When an O-vacancy defect close to the Al<sub>2</sub>O<sub>3</sub> (amorphous)/SnO(001) heterointerface (at a depth of 3.8 Å in amorphous Al<sub>2</sub>O<sub>3</sub> from interface 2, 3-fold coordinated by Al) is calculated with TASK (remark: one site in one model; one charge is only metastable; a nearby site is lower; a lower state of another sort isn't counted; not converged with the cell's size; a lower structure may be missing; the same calculation in HSE06 missed its lab check), the +2/+1 trap level above the SnO valence band edge is -1.27 eV.